First-principles data

## ZrOS (P213), +1.5% uniaxial strain along [111], other dimensions held
DFT (PBE) results
total energy per atom referenced to zero strain: 2.164 meV per atom
stress along the uniaxial loading direction (positive for tension): 2.864 GPa

## CaCu3Zn2 (Cmmm, #65), [100] axis strained by +3%, remaining dimensions unchanged
DFT (PBEsol) results
remark: doubtful
total energy per atom referenced to zero strain: 4.653 meV per atom

## In3O6Sc (R3, #146), uniaxial strain ∥ [0001]: -3%
DFT (PBEsol) results
total energy per atom referenced to zero strain: 5.751 meV per atom
stress along the uniaxial loading direction (positive for tension): -4.638 GPa

## Au3Cu (Pm-3m, #221), [001] axis strained by +2%, remaining dimensions unchanged
PET-OMAD-S (machine-learned potential) results
total energy per atom referenced to zero strain: 3.437 meV per atom
stress along the uniaxial loading direction (positive for tension): 3.524 GPa

## O4ScTa (Cmmm, #65), -0.8% biaxial strain parallel to (001)
DFT (PBEsol) results
total energy per atom referenced to zero strain: 1.915 meV per atom
average in-plane stress (σxx + σyy)/2 (tensile > 0): -2.895 GPa

## wurtzite GaN, +1.5% biaxial strain parallel to (0001)
DFT (PBEsol) results
total energy per atom referenced to zero strain: 5.716 meV per atom

## Ba2LaNbO6 (C2/m, #12), [001] axis strained by +3%, remaining dimensions unchanged
vdW-DF-cx results
total energy per atom referenced to zero strain: 9.884 meV per atom
stress along the uniaxial loading direction (positive for tension): 6.378 GPa

## BaSrHf2O6 (P4/mmm), -0.5% biaxial strain in the (001) plane
PET-OMAD-S (machine-learned potential) results
total energy per atom referenced to zero strain: 0.852 meV per atom
average in-plane stress (σxx + σyy)/2 (tensile > 0): -1.965 GPa

## Se (P3121), -2% biaxial strain in the (0001) plane
r2SCAN+D3(BJ) results
remark: doubtful: it relaxed to a cell whose proportions differ from the given one's by over 8%
total energy per atom referenced to zero strain: 2.033 meV per atom
average in-plane stress (σxx + σyy)/2 (tensile > 0): -0.453 GPa

## Mo3W (P4/mmm, #123), +0.75% biaxial strain parallel to (001)
EAM (force field) results
total energy per atom referenced to zero strain: 2.893 meV per atom
average in-plane stress (σxx + σyy)/2 (tensile > 0): 3.900 GPa

## O9Pb3TiZr2 (Pm, #6), -1.6% biaxial strain parallel to (010)
DFT (PBEsol) results
total energy per atom referenced to zero strain: 5.355 meV per atom
average in-plane stress (σxx + σyy)/2 (tensile > 0): -3.955 GPa

## AlC2Ta3 MAX phase, uniaxial strain ∥ [0001]: +3%
MACE-MPA-0 (machine-learned potential) results
total energy per atom referenced to zero strain: 10.28 meV per atom
stress along the uniaxial loading direction (positive for tension): 8.286 GPa

## Lu2O7Si2 (C2/m, #12), +2% biaxial strain parallel to (001)
SevenNet-l3i5 (machine-learned potential) results
total energy per atom referenced to zero strain: 6.755 meV per atom
average in-plane stress (σxx + σyy)/2 (tensile > 0): 4.188 GPa

## CHfN3Zr3 (R3m, #160), [1-100] axis strained by +1.5%, remaining dimensions unchanged
PET-OMat-S (machine-learned potential) results
total energy per atom referenced to zero strain: 3.426 meV per atom
stress along the uniaxial loading direction (positive for tension): 5.961 GPa

## Ba2O6TiZr (Fm-3m, #225), uniaxial strain ∥ [001]: +1%
hybrid DFT (HSE06) results
remark: doubtful: it includes the strain energy of another functional's geometry
total energy per atom referenced to zero strain: 0.219 meV per atom

## ZrTe5, sheet, +2.25% biaxial strain in its plane
MACE-MPA-0 (machine-learned potential) results
total energy per atom referenced to zero strain: 10.42 meV per atom
average in-plane stress σ2D (+ tensile, − compressive): 1.508 N/m